Computed values

## (110)-oriented silicon with hydrogen surface termination outside the reaction site, band of the antisymmetric Si-H stretch of SiH3 bonded to Si (one mode per cell) at the reacting site after the step Si2H6(g) → SiH3* + SiH3* (at two bonded surface atoms (bare Si and bare Ge)), 1.3 nm² surface cell
PBEsol results
remark: not checked against measurements; the product may have lower forms
IR intensity per cell with the field normal to the surface: 6.2 km/mol

## clean Ir(111) surface, band of the wag of NH2 bonded to two Ir (the lower in wavenumber of 2 such; one mode per cell) at the reacting site after the step N2H4 → NH2* + NH2* (N2H4 dissociates at its N-N bond), 1.0 nm² surface cell
rev-vdW-DF2 results
remark: not checked against measurements; the product may have lower forms
IR intensity per cell with the field normal to the surface: 0.0 km/mol

## amine-functionalized monoclinic HfO$_{2}$(001) (3.8 bridging NH$_{2}$ per nm², 3.8 bridging OH per nm²), band of the bend of OH bonded to two Hf (the lower in wavenumber of 2 such; 3 modes per cell) at the reacting site before the step N-H* + MoO2Cl2 → N-MoO2Cl* + HCl, 1.1 nm² surface cell
r2SCAN+rVV10 results
remark: not checked against measurements
IR intensity per cell with the field normal to the surface: 45 km/mol

## Si$_{0.5}$Ge$_{0.5}$(001)-(2×1) with all other surface sites capped by H, band of the symmetric Ge-H stretch of GeH3 bonded to Si (2 modes per cell) at the reacting site after the step Ge2H6(g) → GeH3* + GeH3* (at the two atoms of one dimer (bare Si and bare Si)), 2.5 nm² surface cell
r2SCAN+rVV10 results
remark: not checked against measurements; the product may have lower forms
IR intensity per cell with the field normal to the surface: 52 km/mol

## α-quartz SiO2(0001) with 9.7 geminal silanols per nm², band of the O-H stretch of hydrogen-bonded OH bonded to Si (the higher in wavenumber of 2 such; one mode per cell) at the reacting site before the step O-H* + SiMe3(NMe2) → O-SiMe3* + HNMe2, 1.4 nm² cell
PBEsol results
remark: not checked against measurements; rough, from few k-points
I$_{IR}$ per cell (in-plane, x + y): 980 km/mol

## amorphous Si$_{3}$N$_{4}$ at surface coverages of 4.3 nm⁻² for NH$_{2}$ and 4.3 nm⁻² for NH, band of the bend of NH bonded to two Si (the lower in wavenumber of 2 such; one mode per cell) at the reacting site before the step N-H* + Hf(NMe2)4 → N-Hf(NMe2)3* + HNMe2, 1.2 nm² surface cell
PBEsol results
remark: not checked against measurements; one small patch, and a learned potential made the glass
IR intensity per cell with the field normal to the surface: 4.6 km/mol

## hydroxylated α-Al2O3(0001), with 15.3 bridging OH per nm², band of the O-H stretch of hydrogen-bonded OH bonded to two Al (one mode per cell) at the reacting site before the step O-H* + Si(nPr)Cl3 → O-Si(nPr)Cl2* + HCl, 1.4 nm² cell
r2SCAN+rVV10 results
remark: not checked against measurements
IR intensity per cell with the field normal to the surface: 0.3 km/mol

## amorphous InGaZnO$_{4}$ slab bearing 6.9 OH per square nanometer of surface, band of the torsion of OH bonded to Ga (mixed with the bend of OH bonded to In and Zr; 2 modes per cell) at the reacting site after the step O-ZrCl3* + H2O → O-ZrCl2(OH)* + HCl (earlier: ZrCl4 binds at O-H and loses Cl as HCl), 1.2 nm² surface cell
PBEsol results
remark: not checked against measurements; one small patch, and a learned potential made the glass; other bonds also changed, which the equation doesn't show; the product may have lower forms
IR intensity per cell with the field normal to the surface: 17 km/mol

## Ru(0001)-(2×2)-O (hcp hollow, 1/4 ML), band of the skeletal bend at C bonded to three C, Pt and Ru (mixed with the rock of CH2 bonded to C and Ru; skeletal bend at CH bonded to two C and Pt; the 4th highest in wavenumber of 4 such; one mode per cell) at the reacting site after the step Pt(MeCp)Me3 → C9H15Pt* + H* (Pt(MeCp)Me3 dissociates at a C-H bond of the ring's methyl), 1.0 nm² surface cell
PBEsol results
remark: not checked against measurements; the product may have lower forms
IR intensity per cell with the field normal to the surface: 0.0 km/mol

## clean Mo(110) surface, band of the antisymmetric stretch of H bonded to Mo and Si (mixed with the symmetric stretch of H bonded to Mo and Si; one mode per cell) at the reacting site after the step SiH2Cl* → SiH2* + Cl* (earlier: SiH2Cl2 dissociates at its bond to Cl), 1.1 nm² surface cell
r2SCAN+rVV10 results
remark: not checked against measurements; the product may have lower forms
IR intensity per cell with the field normal to the surface: 0.7 km/mol

## sphalerite-type ZnS(110) with a 2:1 mix of molecular and dissociated (SH + H) H$_{2}$S, totaling one molecule per surface Zn, band of the wag of SH2 bonded to Zn (mixed with the rock of SH2 bonded to Zn; the lower in wavenumber of 2 such; one mode per cell) at the reacting site after the step S-H* + SiMe3(NMe2) → S-SiMe3* + HNMe2, 1.2 nm² surface cell
r2SCAN+rVV10 results
remark: not checked against measurements; the product may have lower forms
IR intensity per cell with the field normal to the surface: 0.6 km/mol

## adsorbate-free GaN(10-10), band of the Ga-N stretch of N bonded to three Ga and Hf (mixed with the symmetric Hf-N stretch of N bonded to three Ga and Hf; the higher in wavenumber of 2 such; one mode per cell) at the reacting site after the step HfCl4 → HfCl3* + Cl*, 1.0 nm² surface cell
r2SCAN+rVV10 results
remark: not checked against measurements; the product may have lower forms
IR intensity per cell with the field normal to the surface: 34 km/mol

## pristine m-ZrO$_{2}$(-111) surface, band of the symmetric C-H stretch of CH3 bonded to Si (3 modes per cell) at the reacting site after the step SiMe3(NMe2) → SiMe3* + NMe2*, 1.3 nm² surface cell
PBEsol results
remark: not checked against measurements; the product may have lower forms
IR intensity per cell with the field normal to the surface: 1.6 km/mol

## dimerized Ge(100) slab (2×1 reconstruction, one terminal H per dimer atom), band of the antisymmetric deformation of CH3 bonded to C (mixed with the scissor of CH2 bonded to C and N; 5 modes per cell) at the reacting site after the step Ge-H* + Hf(NEtMe)4 → Ge-Hf(NEtMe)3* + HNEtMe, 1.3 nm² surface cell
r2SCAN+rVV10 results
remark: not checked against measurements; the product may have lower forms
IR intensity per cell with the field normal to the surface: 10 km/mol

## otherwise clean Si0.25Ge0.75(001)-2×1, band of the bend of SiH bonded to two Ge and Si (the higher in wavenumber of 2 such; one mode per cell) at the reacting site before the step Cl* + H* → HCl(g) (at neighbouring atoms of two dimers in one row (Si-Cl and Si-H)), 2.5 nm² cell
rev-vdW-DF2 results
remark: not checked against measurements
IR intensity per cell with the field normal to the surface: 0.0 km/mol